DFT results

1. GaN, interstitial F, charge +1, C1 symmetry, local vibrational mode: the 2nd highest of 2, in a phonon gap: HSE06 at r2SCAN's lattice (remark: its lab check passed, but had no case like this) ω_harm 425 cm^-1
2. h-BN (P63/mmc), Fe on B's site: DD-RSH-CAM dNN(Fe–N) at q = -2 1.94 Å, magnitude of the Fe displacement from its lattice site for defect charge -2 1.13 Å
3. monoclinic HfO2, Ni on the Hf site, charge -2, spin 1, about C1 symmetry, nucleus: Ni with 4 O at 1.97 to 2.20 Å, part of the defect and with the most spin: PBEsol on HSE06 geometries Voronoi spin population of the atom 1.586 electrons
4. H interstitial in an electrode/dielectric/electrode stack of (001)-oriented monoclinic HfO2 between TaN(001), 8.6 Å from the electrode's outer plane at interface 1, in the monoclinic HfO2, 7.5×10¹³ per cm²: LAK (remark: one site in one model; only one void was searched; not checked against measurements) formation energy with EF at the electrode Fermi level, relative to H2 molecules 0.08 eV
5. Sc-doped wurtzite ZnO with Sc on 4.17% of cation sites and charge-compensating vacancies on 2.08% of cation sites, stress-free, one quasi-random Zn45Sc2O48 cell: DFT-HSE06 (remark: not checked against measurements) open-circuit longitudinal sound velocity along the c axis 6.02 km s⁻¹
6. AlN, Cl on the N site, charge -1, spin 1/2, about Cs symmetry, nucleus: Al with 4 N at 1.83 to 1.90 Å, 5.22 Å from the atom with the most spin, mean of 4 alike: DD-PBE0 on HSE06 geometries quadrupole coupling constant CQ(²⁷Al) -3.75 MHz, Voronoi spin population of the atom 0.005 electrons
7. amorphous SiOCN with 11% H (modelled as Si40O40N18C10H14), one CH4 molecule, at one cell's lowest site, centred 2.76 Å from the nearest atom of the undisturbed glass, closest contact H to H 2.24 Å: r2SCAN+rVV10 (remark: not checked against measurements; the glass is a bond-switching model) insertion energy (from the gas phase, negative when bound) -0.38 eV, ZPE term in the dissolution energy 0.03 eV
8. added Zn atom in a-Ta4N5, relaxed from the largest voids, mean over sites: RPBE on r2SCAN geometries (remark: the same calculation in r2SCAN missed its lab check; a learned potential made the glass; the glass settled further at some sites; single hops understate the barrier to diffusion) lowest single-hop migration barrier 0.98 eV, saddle-point solution energy of the lowest-barrier hop vs. bulk Zn 2.28 eV